the aqueous oxidation of the Si-Si bond of SiH(SiH3)2-SiH3 (a cluster model of silicon) by HO2⁻, 1 further explicit water, etchant at 1 mol/L, multistep oxidation by ωB97M-V/C-PCM//B3LYP-D4 (remark: this method missed its lab check; with so few waters the separated reactants lie too high, so the etchant seems too reactive) → relative Gibbs energy of the pre-reactive complex (25 °C, separated reactants as zero) 18.1 kJ mol⁻¹, Gibbs energy of the uncleaved intermediate referenced to infinitely separated reactants at 25 °C -9.8 kJ mol⁻¹, Gibbs free energy of TS2 (Si–O bond formation, Si–Si and O–O bond cleavage) relative to the separated reactants at 25 °C 11.6 kJ mol⁻¹, ΔG$_{PC}$ relative to isolated reactants (T = 25 °C) -500.5 kJ mol⁻¹
the aqueous oxidation of the Ge-H bond of GeH2(GeH3)-H (a cluster model of germanium) by H2O2 with F⁻, 3 further explicit waters, etchant at 1 mol/L, its parts already together, one-step oxidation by PBE0-D3(BJ)/SMD//B3LYP-D4 (remark: this method missed its lab check) → relative Gibbs energy of the pre-reactive complex (25 °C, separated reactants as zero) 21.3 kJ mol⁻¹, Gibbs energy of the transition state relative to the separated reactants (Ge-O forms, H-O forms, Ge-H breaks, O-O breaks and H transfer, 25 °C) 134.7 kJ mol⁻¹, ΔG$_{PC}$ relative to isolated reactants (T = 25 °C) -334.5 kJ mol⁻¹
aqueous cleavage of the Si-H bond of Si(OH)3-H by F⁻ with NH4⁺, 3 further explicit waters, etchant at 1 mol/L, its parts already together, associative path by ωB97M-V/C-PCM//B3LYP-D4 (remark: this method missed its lab check) → relative Gibbs energy of the pre-reactive complex (25 °C, separated reactants as zero) 9.8 kJ mol⁻¹, free energy of the Si–F bond-forming transition state TS1 relative to the isolated reactants at 25 °C 34.0 kJ mol⁻¹, ΔG$_{IM}$ relative to the sum of the isolated reactants (adduct intermediate, T = 25 °C) 19.8 kJ mol⁻¹, relative Gibbs energy of TS2 (Si-H cleavage and H transfer, 25 °C, separated reactants = 0) 73.2 kJ mol⁻¹, ΔG$_{PC}$ relative to isolated reactants (T = 25 °C) -71.6 kJ mol⁻¹
In-N hydrolysis step in acidic wet etching of InN (modeled by the In(OH)F(H$_{2}$O)-NHIn(OH)$_{2}$(H$_{2}$O) cluster) with aqueous H$_{3}$O⁺, 3 further explicit waters, etchant at 1 mol/L, hydrolysis by r2SCAN-D4/SMD//B3LYP-D4 (remark: this method missed its lab check; includes the metal's uptake of water; the metal may hold too few waters; forms with a further bridge, which can be much lower, were left out) → relative Gibbs energy of the pre-reactive complex (25 °C, separated reactants as zero) -83.4 kJ mol⁻¹, transition-state Gibbs energy measured from the separated reactants, for breaking of the In-N bond and transfer of H, 25 °C -9.9 kJ mol⁻¹, ΔG$_{PC}$ relative to isolated reactants (T = 25 °C) -99.5 kJ mol⁻¹